Computed values

According to r2SCAN+rVV10, AgCu2TeSe4 (I-42m) has a ΔEf of -0.04 eV per atom.
According to r2SCAN+rVV10, Cs2KCuCl6 (Fm-3m, No. 225) has a ΔEf of -1.68 eV per atom.
At the r²SCAN level, Pd7CuAg4 (P-3m1) shows a ΔEf of -0.05 eV per atom.
At the r2SCAN+rVV10 level, Tl4AgPu3S8 (R-3m) shows a ΔEf of -1.19 eV per atom.
At the r²SCAN level, Mg2Pd2Sn (P4/mbm) shows a ΔEf of -0.56 eV per atom.
At the r2SCAN+rVV10 level, Tl4PbI6 (Pbam, No. 55) shows a ΔEf of -0.74 eV per atom.
According to r²SCAN, Y5Co2Ir (I4/mcm, No. 140) has a ΔEf of -0.31 eV per atom.
According to r²SCAN, Nb4ZnGaC2 (P-6m2, No. 187) has a ΔEf of -0.52 eV per atom.